{"formula": "CsCl-type MnV", "xc": "r²SCAN", "D(EF) [states/eV per atom]": 0.225, "⟨vF⟩ [10⁵ m/s]": 6.391}
{"formula": "magnesium iron telluride (MgFeTe2)", "sg": "P-4m2", "xc": "revPBE", "remark": "not the ground state", "D(EF) [states/eV per atom]": 1.227, "⟨vF⟩ [10⁵ m/s]": 0.515, "spin polarisation in the vicinity of the Fermi level [%]": -100, "Hill shear modulus [GPa]": 13.34, "Hill Young's modulus EH [GPa]": 35.83, "elastic constant C11 [GPa]": 60.73}
{"formula": "zirconium niobium nitride (ZrNbN2)", "sg": "P3m1", "xc": "GGA-PBE", "D(EF) [states/eV per atom]": 0.798, "⟨vF⟩ [10⁵ m/s]": 2.733}
{"formula": "HfZr3N4", "sg": "P4/mmm", "xc": "RPBE", "D(EF) [states/eV per atom]": 0.306}
{"formula": "titanium nickel silicide (Ti3NiSi4)", "sg": "Pm", "case": "under 2.5 GPa", "xc": "GGA-PBE", "D(EF) [states/eV per atom]": 0.488}
{"formula": "intermetallic CrFeZnAl", "sg": "P4mm", "xc": "PBE+rVV10L", "D(EF) [states/eV per atom]": 0.598, "⟨vF⟩ [10⁵ m/s]": 2.382, "spin polarisation in the vicinity of the Fermi level [%]": -47.11, "largest single-site spin moment (m_max) [Bohr magnetons]": 2.772}
{"formula": "intermetallic MnCo", "sg": "P4/mmm", "case": "-3% biaxial strain parallel to (110), zero out-of-plane strain", "xc": "GGA-PBE", "D(EF) [states/eV per atom]": 0.991, "⟨vF⟩ [10⁵ m/s]": 3.865, "spin polarisation in the vicinity of the Fermi level [%]": 34.18, "largest single-site spin moment (m_max) [Bohr magnetons]": 0.801}
{"formula": "intermetallic RuAg2", "sg": "Fm-3m", "xc": "GGA-PBE", "D(EF) [states/eV per atom]": 0.463, "spin polarisation in the vicinity of the Fermi level [%]": -45.25, "largest single-site spin moment (m_max) [Bohr magnetons]": 1.715}
{"formula": "intermetallic Cu5CoSn2", "sg": "Pmm2", "case": "under 2.5 GPa", "xc": "GGA-PBEsol", "D(EF) [states/eV per atom]": 0.541}
{"formula": "copper zinc tin oxide (CuZnSn2O6)", "sg": "R3", "case": "under 4 GPa", "xc": "PBE+D3", "D(EF) [states/eV per atom]": 0.474, "spin polarisation in the vicinity of the Fermi level [%]": -100, "largest single-site spin moment (m_max) [Bohr magnetons]": 0.628}
{"formula": "potassium hexachlorotungstate(IV)", "sg": "Fm-3m", "xc": "GGA-PBE", "D(EF) [states/eV per atom]": 1.281}
{"formula": "iron cobalt zinc silicide (FeCoZnSi)", "sg": "F-43m", "case": "under 6 GPa", "xc": "SCAN", "D(EF) [states/eV per atom]": 0.537, "⟨vF⟩ [10⁵ m/s]": 3.750, "spin polarisation in the vicinity of the Fermi level [%]": -55.54, "largest single-site spin moment (m_max) [Bohr magnetons]": 2.678}